{"formula": "monoclinic iron(III) arsenate", "xc": "r²SCAN with spin–orbit coupling", "m_orb(Fe) for M ∥ [1 0 −0.32] [Bohr magnetons]": 0.015, "m_orb(Fe) for M ∥ b [Bohr magnetons]": 0.014}
{"formula": "rhombohedral Au2SnGe", "sg": "R-3m, No. 166", "case": "197Au Mössbauer spectrum", "xc": "DFT (r2SCAN)", "Au Mössbauer ΔEQ [mm/s]": 0.34, "electric field gradient (EFG) Vzz at gold nuclei [×10²¹ V/m²]": 3.16, "quadrupole asymmetry parameter for gold": 0.08}
{"formula": "ζ-diniobium pentoxide", "case": "chromium dopant on a niobium site (CrNb), in the growth that favours it most", "xc": "r²SCAN with HSE06 band edges", "defect formation energy at the valence band maximum (q = +1) [eV]": -0.12, "defect formation energy at the valence band maximum (q = 0) [eV]": 1.66, "defect formation energy at the valence band maximum (q = -1) [eV]": 3.85, "defect formation energy at the valence band maximum (q = -2) [eV]": 6.04}
{"formula": "cubic copper trifluoride", "sg": "Im-3, No. 204", "case": "at 300 K", "xc": "DFT (r2SCAN)", "upper cut-off frequency enclosing 50% of the integrated spectral thermal conductivity κ(ω) for 100 nm grains [cm^-1]": 97, "upper cut-off frequency enclosing 90% of the integrated spectral thermal conductivity κ(ω) for 100 nm grains [cm^-1]": 329}
{"formula": "cubic bismuth platinate", "sg": "Fd-3m, No. 227", "case": "tin dopant on a bismuth site (SnBi), in equilibrium with the phases into which the crystal would decompose", "xc": "r²SCAN with HSE06 band edges", "remark": "further charges may be stable", "defect formation energy at the valence band maximum (q = +1) [eV]": -0.19}
{"formula": "orthorhombic BaAgAuZn2", "sg": "Imm2, No. 44", "xc": "DFT (r2SCAN)", "electric field gradient (EFG) Vzz at gold nuclei [×10²¹ V/m²]": -16.1, "quadrupole asymmetry parameter for gold": 0.05, "Au quadrupolar coupling constant CQ (absolute value) [MHz]": 214, "highest Au NQR frequency [MHz]": 107}
{"formula": "Ba2Sn", "sg": "Pnma", "case": "electrons", "xc": "HSE06 with spin–orbit coupling", "maximum PF/τ at 900 K with a Seebeck coefficient of at least 100 μV/K in magnitude [×10¹⁰ W/(m K² s)]": 21}
{"formula": "trigonal MnTi4S8", "sg": "P-3m1, No. 164", "xc": "r²SCAN with spin–orbit coupling", "Mn orbital moment for magnetization along the c axis [Bohr magnetons]": 0.012, "orbital contribution to the Mn magnetic moment with spins oriented along the a axis [Bohr magnetons]": 0.013}
{"formula": "rhombohedral Ca3MnI8", "sg": "R-3m, No. 166", "xc": "r²SCAN with spin–orbit coupling", "m_orb(Mn) for M ∥ [−0.07 0.07 1] [Bohr magnetons]": 0.026, "Mn orbital moment for magnetization along [110] [Bohr magnetons]": 0.026}
{"formula": "orthorhombic ZrRhPdPt", "sg": "Pmmm, No. 47", "xc": "DFT (r2SCAN)", "electric field gradient (EFG) Vzz at platinum nuclei [×10²¹ V/m²]": -11.5, "quadrupole asymmetry parameter for platinum": 0.24}
{"formula": "a-Ta15.8Bi9.5Ge3.9La3.6O67.1", "xc": "DFT (r2SCAN)", "remark": "a learned potential made the glass", "dielectric constant κ (static)": 22.050}
{"formula": "monoclinic Zr2IrSi2", "sg": "C2/m, No. 12", "xc": "DFT (r2SCAN)", "electric field gradient (EFG) Vzz at iridium nuclei [×10²¹ V/m²]": 12.5, "quadrupole asymmetry parameter for iridium": 0.66, "Ir quadrupolar coupling constant CQ (absolute value) [MHz]": 247, "highest Ir NQR frequency [MHz]": 132}
{"formula": "tetragonal CaMg6MnO8", "sg": "P4/mmm, No. 123", "xc": "r²SCAN with spin–orbit coupling", "Mn orbital moment for magnetization along the c axis [Bohr magnetons]": 0.003, "orbital contribution to the Mn magnetic moment with spins oriented along the a axis [Bohr magnetons]": 0.003}
{"formula": "tetragonal YFeGa5", "sg": "P4/mmm, No. 123", "xc": "DFT (r2SCAN)", "AFM ordering temperature (TN) [K]": 890, "magnetic transition temperature (MFA) [K]": 1070, "asymptotic Curie temperature [K]": -501, "magnon energy bandwidth [meV]": 360, "maximum spin-wave velocity [km s⁻¹]": 180}
{"formula": "rhombohedral Na4NpTa3N8", "sg": "R-3m, No. 166", "xc": "DFT (r2SCAN)", "energy above the convex hull [meV atom⁻¹]": 27}
{"formula": "Mg4Nb2O9", "sg": "P-3c1", "case": "Nb on Mg's site, site 4d at 1/3 2/3 0.31, in the growth that favours it most", "xc": "r²SCAN with HSE06 band edges", "defect formation energy at the valence band maximum (q = +3) [eV]": -10.03, "defect formation energy at the valence band maximum (q = +2) [eV]": -6.53, "defect formation energy at the valence band maximum (q = +1) [eV]": -2.80, "defect formation energy at the valence band maximum (q = 0) [eV]": 1.58, "defect formation energy at the valence band maximum (q = -1) [eV]": 6.19, "defect formation energy at the valence band maximum (q = -2) [eV]": 11.41}